formula & space group & system & functional & remark & result \\
\hline
WRu$_{2}$Zn intermetallic & Fm-3m, #225 & under 10 GPa pressure & r2SCAN-L & - & volume per atom 13.8 Å3/atom \\
Ge$_{3}$STe$_{2}$ & Cm, #8 & - & DFT-PBEsol & - & ΔE$_{f}$ -0.14 eV per atom \\
VCrIr$_{3}$Mn$_{3}$ intermetallic & P-6m2, #187 & - & MACE-MPA-0 (machine-learned potential) & without LO-TO splitting & top zone-centre optical mode 200 1/cm \\
YAgSSe & Cmm2 & +2.25% uniaxial strain along [010] & r2SCAN+D3(BJ)-ATM & without LO-TO splitting & top zone-centre optical mode 309 1/cm \\
ordered Sn$_{0.375}$Si$_{0.125}$Ge$_{0.5}$ & Pm, #6 & - & GFN1-xTB (tight binding) & - & highest Γ-point phonon frequency of the simulation cell 344.6 1/cm; ΔH$_{mix}$ relative to SnGe (Pmna) and SiGe (Pmna) 7.964 meV per atom \\
FeNiF$_{6}$ (iron nickel fluoride) & R-3, #148 & - & PET-OMat-S (machine-learned potential) & - & lowest Γ-point phonon frequency excluding acoustic modes (imaginary reported as negative) 125.0 1/cm \\
Sc$_{3}$N$_{2}$ (scandium nitride) & P-3m1, #164 & +1% equibiaxial strain in (0001) & v2-sregTM & - & density of states N(E) averaged over approximately E$_{F}$ ± 0.2 eV 0.324 states/eV per atom \\
La$_{2}$AlGe (lanthanum aluminum germanide) & Amm2, #38 & - & DFT-r2SCAN & - & theoretical band-gap energy 0.00 eV \\
ordered PbSe$_{0.5}$Te$_{0.5}$ & Pmm2, #25 & - & DFT-PBEsol & - & volume per atom 31.3 Å3/atom \\
FeMn$_{2}$CoAl$_{2}$ intermetallic & I4/mmm, #139 & - & DFT-PBEsol & - & ΔE$_{f}$ -0.19 eV per atom \\
As$_{2}$BIn$_{2}$N & Cm, #8 & - & DFT-PBEsol & - & volume per atom 18.3 Å3/atom \\
NaLiAg2HfS4 & P-42m & +2% biaxial strain in the (001) plane, other dimensions held & DFT-HSE06 & - & theoretical direct gap E$_{g}$,dir 3.658 eV \\
VNi2Si2 & I4/mmm & - & DFT-r2SCAN & doubtful & lowest Γ-point phonon frequency excluding acoustic modes (imaginary reported as negative) 162.8 1/cm \\
YCu$_{4}$Zn$_{2}$ intermetallic & I4/mmm, #139 & +2.25% equibiaxial strain in (001) & DFT-PBEsol & - & lowest Γ-point phonon frequency excluding acoustic modes (imaginary reported as negative) 92.27 1/cm \\
As$_{2}$GeRb$_{2}$ & Ibam, #72 & - & AM05 & - & reciprocal of the direction-averaged inverse hole effective mass 0.955 m_e \\
Ca$_{2}$Pd$_{3}$Si (calcium palladium silicide) & R-3m, #166 & +2% equibiaxial strain in (11-20) & optB88-vdW & - & density of states N(E) averaged over approximately E$_{F}$ ± 0.2 eV 0.337 states/eV per atom; E(ε) − E(0) 8.290 meV per atom; direction-averaged in-plane stress σ$_{ip}$ (positive for tension) 3.419 GPa \\
HfRuCoAl & F-43m & - & DFT-PBEsol & - & volume per atom 14.0 Å3/atom \\
ordered Zn$_{0.25}$Cd$_{0.75}$Te & P-43m, #215 & - & DFT-PBEsol & - & highest Γ-point phonon frequency of the simulation cell 165.8 1/cm; ΔH$_{mix}$ relative to CdTe (F-43m) and ZnTe (F-43m) 6.686 meV per atom \\
O$_{2}$Sc$_{2}$Se & P-3m1, #164 & -3% axial strain in the [0001] direction & rSCAN & - & theoretical band-gap energy 1.70 eV \\
NbCoP & P-62m & - & DFT-PBEsol & - & electron-phonon resistivity at 300 K 91.8 μΩ cm \\
TiSn$_{2}$O$_{6}$ (titanium tin oxide) & P-31m, #162 & - & DFT-PBEsol & - & theoretical direct gap E$_{g}$,dir 2.595 eV \\
BaCdGa$_{2}$Al intermetallic & I-4m2, #119 & - & optPBE-vdW & - & volume per atom 24.5 Å3/atom \\
In6Se3S & Pm & - & DFT-r2SCAN & - & average nearest-neighbor distance around Se (CN = 6) 2.972 Å; average nearest-neighbor distance around S (CN = 6) 2.905 Å \\
Ag$_{4}$Zn$_{2}$Ga intermetallic & Cmmm, #65 & - & PET-OMat-S (machine-learned potential) & - & lowest Γ-point phonon frequency excluding acoustic modes (imaginary reported as negative) 50.99 1/cm \\